Calculated properties

Task: estimate the HSE06 result for SrPt2ZnCd in I-4m2.
Answer: electronic density of states near the Fermi level (within about 0.2 eV) 0.315 states/eV per atom

Q: What does WC give for RuCrZrTi in P4mm, No. 99?
A: The electronic density of states near the Fermi level (within about 0.2 eV) is 0.927 states/eV per atom, the average Fermi velocity is 3.321 10⁵ m/s, the spin polarisation near the Fermi level is -58.06 % and the maximum spin magnetic moment on a single atom is 1.578 μB.

Q: What does r2SCAN-L give for Cu4RhNb in F-43m, No. 216?
A: The electronic density of states near the Fermi level (within about 0.2 eV) is 0.317 states/eV per atom.

Q: What does WC give for Zn2YGe in P4/mmm, No. 123?
A: The electronic density of states near the Fermi level (within about 0.2 eV) is 0.301 states/eV per atom and the average Fermi velocity is 8.693 10⁵ m/s.

Q: What does MS1 give for AlB2-type TaB2 in P6/mmm?
A: The electronic density of states near the Fermi level (within about 0.2 eV) is 0.329 states/eV per atom and the average Fermi velocity is 9.092 10⁵ m/s.

Task: estimate the rMS-RPBEl result for InZnAg2 in R3m, No. 160.
Answer: electronic density of states near the Fermi level (within about 0.2 eV) 0.323 states/eV per atom and average Fermi velocity 11.01 10⁵ m/s

Task: estimate the PBEsol result for CaYRh2 in Fm-3m (on the lattice of CaYPt2).
Answer: electronic density of states near the Fermi level (within about 0.2 eV) 0.372 states/eV per atom, average Fermi velocity 7.603 10⁵ m/s, direction-averaged ωp 5.410 eV and (ρλ)_avg over directions 13.53 10⁻¹⁶ Ω m²

Q: What does r2SCAN give for Ti2MoCr in Fm-3m (remark: not the ground state)?
A: The electronic density of states near the Fermi level (within about 0.2 eV) is 0.851 states/eV per atom, the average Fermi velocity is 3.291 10⁵ m/s, the spin polarisation near the Fermi level is -39.87 % and the maximum spin magnetic moment on a single atom is 3.183 μB.

Q: What does LDA+SOC give for TiAs in P-6m2 (-1% biaxial strain in the (0001) plane)?
A: The electronic density of states near the Fermi level (within about 0.2 eV) is 1.215 states/eV per atom, the maximum spin magnetic moment on a single atom is 0.382 μB and the maximum on-site orbital magnetic moment (absolute value) is 0.012 μB.

Task: estimate the r2SCAN result for Rh3Ti2Y in P4/mmm, No. 123 (remark: doubtful).
Answer: electronic density of states near the Fermi level (within about 0.2 eV) 0.593 states/eV per atom

Q: What does BEEF-vdW give for SnAu2Pd2 in I4/mmm, No. 139 (same cell size and shape as Pd2Au2Al)?
A: The electronic density of states near the Fermi level (within about 0.2 eV) is 0.367 states/eV per atom.

Q: What does MS-PBEl give for AgNi2InSb in P3m1?
A: The electronic density of states near the Fermi level (within about 0.2 eV) is 0.354 states/eV per atom.